DFT results

A Zn atom (bonded to 4 O; 3.60 Å from the defect) at an O vacancy holding one H (charge -1; as H on metal; the missing O was bonded to 1 Ga and 3 Zn; nearest metals Zn at 1.5 Å, Zn at 1.6 Å, Zn at 1.8 Å, Zn at 2.0 Å and Zn at 3.3 Å) in amorphous gallium zinc oxide with an atomic Ga:Zn ratio of 1:2 was studied in DFT (r2SCAN) (remark: such values missed their lab check; a learned potential made the glass; metals trap two of the electrons, and in HSE06 such forms are almost never as stable as charge +1), where its electric quadrupole interaction constant C_Q(⁶⁷Zn) equals -22.0 MHz and its EFG tensor asymmetry equals 0.64.

A Zn atom (bonded to 4 O; to 5 O without the defect; 2.58 Å from the defect) at interstitial H (charge -1; as a hydroxyl; nearest metals Zn at 2.3 Å, Zn at 2.3 Å, Zn at 2.6 Å, Zn at 2.7 Å and Zn at 2.9 Å) in amorphous indium zinc oxide with an atomic In:Zn ratio of 1:5 was studied in DFT (r2SCAN) (remark: such values missed their lab check; a learned potential made the glass; it may ionize in a larger cell; metals trap two of the electrons, and in HSE06 such forms are almost never as stable as charge +1), where its electric quadrupole interaction constant C_Q(⁶⁷Zn) equals 11.8 MHz and its EFG tensor asymmetry equals 0.73.

A Zn atom (bonded to 4 O; 2.74 Å from the defect) at an O vacancy holding two H (charge +2; as one H on metal and a hydroxyl; the missing O was bonded to 3 In and 1 Zn; nearest metals In at 2.1 Å, In at 2.1 Å, In at 2.6 Å, Zn at 2.7 Å and Ga at 3.2 Å) in a-InGaZnO₄ obtained at a quenching rate of 3 K ps⁻¹ was studied in DFT (r2SCAN) (remark: such values missed their lab check; a learned potential made the glass), where its electric quadrupole interaction constant C_Q(⁶⁷Zn) equals 18.9 MHz and its EFG tensor asymmetry equals 0.84.

A Zn atom (bonded to 4 O; 3.88 Å from the defect) at an O vacancy (charge +2; the missing O was bonded to 2 In and 2 Zn; nearest metals Zn at 2.4 Å, In at 2.4 Å, In at 2.4 Å, Zn at 2.9 Å and Zn at 3.4 Å) in non-crystalline In–Ga–Zn oxide with [In]:[Ga]:[Zn] = 1:1:4 was studied in LAK on r2SCAN geometries (remark: such values missed their lab check; a learned potential made the glass; the sign means little, as η is near 1), where its electric quadrupole interaction constant C_Q(⁶⁷Zn) equals -17.2 MHz.

Within HSE06 on r2SCAN geometries, a Zn atom (bonded to 4 O; 3.27 Å from the defect) at an O vacancy holding one H (charge -1; as H on metal; the missing O was bonded to 1 In and 3 Zn; nearest metals In at 1.4 Å, Zn at 1.8 Å, Zn at 2.1 Å, Zn at 2.7 Å and Zn at 3.3 Å) in amorphous indium zinc oxide with an atomic In:Zn ratio of 1:3 (remark: such values missed their lab check; a learned potential made the glass; it may ionize in a larger cell; metals trap two of the electrons, and in HSE06 such forms are almost never as stable as charge +1) is found to have an electric quadrupole interaction constant C_Q(⁶⁷Zn) of 20.1 MHz.

Within DFT (r2SCAN), a Zn atom (bonded to 4 O; to 5 O without the defect; 3.45 Å from the defect) at interstitial H (charge -1; as a hydroxyl; nearest metals In at 2.5 Å, Zn at 2.6 Å, Ga at 2.6 Å, In at 2.6 Å and In at 3.0 Å) in non-crystalline In–Ga–Zn oxide with [In]:[Ga]:[Zn] = 2:1:1 (remark: such values missed their lab check; a learned potential made the glass; it may ionize in a larger cell; metals trap two of the electrons, and in HSE06 such forms are almost never as stable as charge +1; includes a lasting rearrangement of the glass) is found to have an electric quadrupole interaction constant C_Q(⁶⁷Zn) of 42.9 MHz and an EFG tensor asymmetry of 0.40.

A Zn atom (bonded to 5 O; 3.61 Å from the defect) at an O vacancy (charge +2; the missing O was bonded to 2 Ga and 1 Zn; nearest metals Ga at 2.3 Å, Zn at 2.7 Å, Ga at 3.2 Å, Ga at 3.4 Å and Zn at 3.5 Å) in amorphous In-Ga-Zn oxide (In:Ga:Zn = 1:3:2) was studied in HSE06 on r2SCAN geometries (remark: such values missed their lab check; a learned potential made the glass), where its electric quadrupole interaction constant C_Q(⁶⁷Zn) equals 5.3 MHz.

A Zn atom (bonded to 5 O; 2.40 Å from the defect) at an O vacancy holding one H (charge -1; as H on metal; the missing O was bonded to 3 Ga; nearest metals Ga at 1.8 Å, Ga at 2.0 Å, Ga at 2.3 Å, In at 2.8 Å and Ga at 2.9 Å) in amorphous In-Ga-Zn oxide (In:Ga:Zn = 1:4:1) was studied in HSE06 on r2SCAN geometries (remark: such values missed their lab check; a learned potential made the glass; metals trap two of the electrons, and in HSE06 such forms are almost never as stable as charge +1; includes a lasting rearrangement of the glass), where its electric quadrupole interaction constant C_Q(⁶⁷Zn) equals 14.3 MHz.

Within r2SCAN with semicore states, a Zn atom (bonded to 5 O at 2.01 to 2.10 Å) in non-crystalline In–Ga–Zn oxide with [In]:[Ga]:[Zn] = 3:1:1 (defect-free, quenched sample 4) (remark: such values missed their lab check; a learned potential made the glass) is found to have an electric quadrupole interaction constant C_Q(⁶⁷Zn) of 8.4 MHz.

A Zn atom (bonded to 5 O; to 4 O without the defect; 3.80 Å from the defect) at an O vacancy holding one H (charge -1; as H on metal; the missing O was bonded to 2 In and 2 Zn; nearest metals In at 1.6 Å, In at 1.9 Å, In at 2.5 Å, Zn at 2.5 Å and Zn at 2.8 Å) in amorphous In-Ga-Zn oxide (In:Ga:Zn = 5:1:6) was studied in DFT (r2SCAN) (remark: such values missed their lab check; a learned potential made the glass; it may ionize in a larger cell; metals trap two of the electrons, and in HSE06 such forms are almost never as stable as charge +1; includes a lasting rearrangement of the glass), where its electric quadrupole interaction constant C_Q(⁶⁷Zn) equals -22.2 MHz and its EFG tensor asymmetry equals 0.33.

Within LAK on r2SCAN geometries, a Zn atom (bonded to 5 O at 1.94 to 2.19 Å) in non-crystalline In–Ga–Zn oxide with [In]:[Ga]:[Zn] = 4:1:1 (defect-free, quenched sample 2) (remark: such values missed their lab check; a learned potential made the glass) is found to have an electric quadrupole interaction constant C_Q(⁶⁷Zn) of 31.0 MHz.

A Zn atom (bonded to 5 O; to 4 O without the defect; 2.02 Å from the defect) at an O vacancy (charge +2; the missing O was bonded to 2 In and 1 Zn; nearest metals Zn at 2.0 Å, In at 2.4 Å, In at 2.6 Å, In at 3.1 Å and Zn at 3.1 Å) in non-crystalline In–Ga–Zn oxide with [In]:[Ga]:[Zn] = 4:2:3 was studied in LAK on r2SCAN geometries (remark: such values missed their lab check; a learned potential made the glass), where its electric quadrupole interaction constant C_Q(⁶⁷Zn) equals 24.2 MHz.

Within DFT (r2SCAN), a Zn atom (bonded to 4 O at 1.98 to 2.05 Å) in amorphous indium zinc oxide with an atomic In:Zn ratio of 2:1 (defect-free, quenched sample 2) (remark: such values missed their lab check; a learned potential made the glass) is found to have an electric quadrupole interaction constant C_Q(⁶⁷Zn) of -15.0 MHz and an EFG tensor asymmetry of 0.69.

A Zn atom (bonded to 4 O; 3.57 Å from the defect) at an O vacancy (charge +2; the missing O was bonded to 1 In and 2 Ga; nearest metals Ga at 2.6 Å, In at 2.7 Å, Ga at 2.8 Å, Zn at 3.3 Å and Ga at 3.3 Å) in non-crystalline In–Ga–Zn oxide with [In]:[Ga]:[Zn] = 2:1:2 was studied in DFT (r2SCAN) (remark: such values missed their lab check; a learned potential made the glass), where its electric quadrupole interaction constant C_Q(⁶⁷Zn) equals -10.7 MHz and its EFG tensor asymmetry equals 0.74.

Within DFT (r2SCAN), a Zn atom (bonded to 5 O; 3.59 Å from the defect) at an O vacancy holding two H (charge 0; as two H on metals; the missing O was bonded to 1 In, 2 Ga and 1 Zn; nearest metals Zn at 1.9 Å, Ga at 2.0 Å, In at 2.2 Å, Ga at 3.0 Å and Ga at 3.2 Å) in non-crystalline In–Ga–Zn oxide with [In]:[Ga]:[Zn] = 1:2:1 (remark: such values missed their lab check; a learned potential made the glass; includes a lasting rearrangement of the glass) is found to have an electric quadrupole interaction constant C_Q(⁶⁷Zn) of -22.9 MHz and an EFG tensor asymmetry of 0.66.

Within DFT (r2SCAN), a Zn atom (bonded to 4 O at 1.88 to 2.02 Å) in non-crystalline In–Ga–Zn oxide with [In]:[Ga]:[Zn] = 1:3:6 (defect-free, quenched sample 4) (remark: such values missed their lab check; a learned potential made the glass) is found to have an electric quadrupole interaction constant C_Q(⁶⁷Zn) of 13.9 MHz and an EFG tensor asymmetry of 0.41.

Within DFT (r2SCAN), a Zn atom (bonded to 4 O at 1.90 to 2.26 Å) in non-crystalline In–Ga–Zn oxide with [In]:[Ga]:[Zn] = 1:1:2 (defect-free, quenched sample 4) (remark: such values missed their lab check; a learned potential made the glass) is found to have an electric quadrupole interaction constant C_Q(⁶⁷Zn) of 37.4 MHz and an EFG tensor asymmetry of 0.81.

Within HSE06 on r2SCAN geometries, a Zn atom (bonded to 4 O; 3.48 Å from the defect) at an O vacancy (charge 0; the missing O was bonded to 1 In and 2 Ga; nearest metals In at 1.4 Å, Ga at 2.0 Å, Ga at 2.5 Å, Zn at 3.5 Å and Ga at 3.5 Å) in non-crystalline In–Ga–Zn oxide with [In]:[Ga]:[Zn] = 2:3:1 (remark: such values missed their lab check; a learned potential made the glass) is found to have an electric quadrupole interaction constant C_Q(⁶⁷Zn) of 28.2 MHz.

Within LAK on r2SCAN geometries, a Zn atom (bonded to 3 O at 1.86 to 1.98 Å) in amorphous Ga-Zn oxide (Ga:Zn = 2:1) (defect-free, quenched sample 1) (remark: such values missed their lab check; a learned potential made the glass) is found to have an electric quadrupole interaction constant C_Q(⁶⁷Zn) of 46.5 MHz.

A Zn atom (bonded to 4 O; 2.29 Å from the defect) at interstitial H (charge -1; as H on metal; nearest metals In at 1.8 Å, Zn at 2.3 Å, Zn at 2.6 Å, Zn at 2.7 Å and In at 3.2 Å) in amorphous indium zinc oxide with an atomic In:Zn ratio of 1:1 was studied in DFT (r2SCAN) (remark: such values missed their lab check; a learned potential made the glass; usually not the lowest form at this charge), where its electric quadrupole interaction constant C_Q(⁶⁷Zn) equals -21.1 MHz and its EFG tensor asymmetry equals 0.71.

Within HSE06 on r2SCAN geometries, a Zn atom (bonded to 4 O; 2.70 Å from the defect) at interstitial H (charge -1; as a hydroxyl; nearest metals In at 2.4 Å, In at 2.5 Å, Ga at 2.6 Å, Zn at 2.7 Å and Zn at 2.8 Å) in non-crystalline In–Ga–Zn oxide with [In]:[Ga]:[Zn] = 3:1:2 (remark: such values missed their lab check; a learned potential made the glass; metals trap two of the electrons, and in HSE06 such forms are almost never as stable as charge +1; the sign means little, as η is near 1) is found to have an electric quadrupole interaction constant C_Q(⁶⁷Zn) of -19.9 MHz.

Within DFT (r2SCAN), a Zn atom (bonded to 4 O; to 5 O without the defect; 2.36 Å from the defect) at interstitial H (charge +1; as a hydroxyl; nearest metals Ga at 2.3 Å, Ga at 2.3 Å, Zn at 2.4 Å, Zn at 2.5 Å and In at 2.6 Å) in non-crystalline In–Ga–Zn oxide with [In]:[Ga]:[Zn] = 2:2:1 (remark: such values missed their lab check; a learned potential made the glass; includes a lasting rearrangement of the glass) is found to have an electric quadrupole interaction constant C_Q(⁶⁷Zn) of 23.0 MHz and an EFG tensor asymmetry of 0.42.

Within r2SCAN with semicore states, a Zn atom (bonded to 4 O at 1.87 to 2.00 Å) in non-crystalline In–Ga–Zn oxide with [In]:[Ga]:[Zn] = 5:1:3 (defect-free, quenched sample 2) (remark: such values missed their lab check; a learned potential made the glass) is found to have an electric quadrupole interaction constant C_Q(⁶⁷Zn) of -23.2 MHz.

Within r2SCAN with semicore states, a Zn atom (bonded to 4 O at 1.92 to 2.03 Å) in amorphous In-Zn oxide (In:Zn = 1:2) (defect-free, quenched sample 2) (remark: such values missed their lab check; a learned potential made the glass; the sign means little, as η is near 1) is found to have an electric quadrupole interaction constant C_Q(⁶⁷Zn) of 12.5 MHz.